Simulation summary

hybrid DFT (HSE06) predicts that hafnium-site rhodium in ordered Hf0.5Zr0.5O2 (space group P-1) (chemically ordered alloy) (remark: this charge state isn't settled) has a closest rhodium–oxygen distance, charge state -1 of 1.96 angstrom, a displacement of Rh from the lattice site in charge state -1 of 0.31 angstrom, a closest rhodium–oxygen distance, charge state -2 of 2.00 angstrom, a displacement of Rh from the lattice site in charge state -2 of 0.32 angstrom, a closest rhodium–oxygen distance, charge state -3 of 1.99 angstrom and a displacement of Rh from the lattice site in charge state -3 of 0.89 angstrom.